Calculated properties

compound; symmetry; system; functional; remark; result; measured
cubic TiBaO₃; -; +2.4% biaxial strain parallel to (001); PW91; -; CBM effective mass 0.65 m_0; unstrained TiBaO3 (P4mm): electron mass = 6.5 m_e
fluorite-type NiSi₂; -; +2.4% [001] uniaxial strain; MACE-MPA-0 (machine-learned potential); -; "energy relative to the unstrained structure 2.780 meV/atom; uniaxial stress σ (positive in tension) 2.782 GPa"; -
Ba2SrTi3O9; P3m1; -2% uniaxial strain along [1-100]; rigid-ion Morse (force field); doubtful; cell volume per atom 12 Å^3/atom; -
Fe; Im3̄m; +0.8% biaxial strain parallel to (001); WC; -; net spin moment 2.0 μB per atom; unstrained Fe (Im-3m): saturation moment per atom = 2.22 μB (ground state)
TaSe₂; -; nanosheet, both in-plane lattice constants changed by -1%; PBE+SOC; -; theoretical band-gap energy 0.0 eV; -
NiCuMnFe; Pmmm; -; MACE-MPA-0 (machine-learned potential); not the ground state; lowest q = 0 optical phonon frequency ν_opt (minus sign if imaginary) 176.6 1/cm; -
Mo₃WS₈; Imm2; +1.6% biaxial strain parallel to (010); TPSS; -; hole effective mass mh* harmonically averaged over directions 0.625 m_0; -
LiMg; P-6m2; -; DFT-PBEsol; -; "density of states within about 0.2 eV of the Fermi energy 0.477 states/eV per atom; mean Fermi velocity ⟨vF⟩ 8.410 10⁵ m/s"; -
AlGa₂P₃; P3m1; -; DFT-PBEsol; -; lowest q = 0 optical phonon frequency ν_opt (minus sign if imaginary) 70.64 1/cm; -
Ir3Pb; Pm-3m; -; MACE-MPA-0 (machine-learned potential); without LO-TO splitting; highest-frequency Γ mode without LO–TO splitting 138 1/cm; -
GeSi7C8; P3m1; +2% uniaxial strain along [0001], other dimensions held; DFT-PBEsol; -; theoretical Eg (direct) 3.178 eV; -
B2 HfCo; Pm-3m; at 4 GPa; MS2; not the ground state; "density of states within about 0.2 eV of the Fermi energy 0.475 states/eV per atom; mean Fermi velocity ⟨vF⟩ 5.591 10⁵ m/s; near-EF spin polarization 60.27 %"; -